[r2SCAN+rVV10] amorphous Al2O3 with 7.2 OH per nm², reaction BuCCH → C6H9* + H* (by C-H scission; BuCCH = 1-hexyne), 1.11 nm² cell (remark: one patch of a glass that a learned potential made; the slab has a lower form): QTAIM charge of the reacting Al atom at the transition state = 2.59 e, QTAIM charge of the reacting O atom at the transition state = -1.58 e, QTAIM charge of the reacting C atom at the transition state = -0.22 e, QTAIM charge of the reacting H atom at the transition state = 0.51 e
[r2SCAN+rVV10] clean AlN(101̄0) surface, etch step *NH + HCl(g) → Cl (on 1 Al) + *NH-H (HCl splitting its H-Cl bond; once the site has reacted with 1 HCl), 0.93 nm² supercell (remark: charges from the smooth valence density): AIM atomic charge of the reacting Al at the TS geometry = 2.41 e, AIM atomic charge of the reacting N at the TS geometry = -2.00 e, AIM atomic charge of the reacting Cl at the TS geometry = -0.51 e, AIM atomic charge of the reacting H at the TS geometry = 0.40 e
[r2SCAN+rVV10] amorphous AlF3, ligand transfer F* + SiCl4 → Cl* + SiFCl3, which hands Cl to a top Al atom (originally bonded to 5 F), 1.39 nm² cell (remark: one site of one small amorphous model): Bader atomic charge of the reacting aluminum atom in the transition-state structure = 2.63 e, Bader atomic charge of the reacting fluorine atom in the transition-state structure = -0.90 e, Bader atomic charge of the reacting silicon atom in the transition-state structure = 3.04 e, Bader atomic charge of the reacting chlorine atom in the transition-state structure = -0.75 e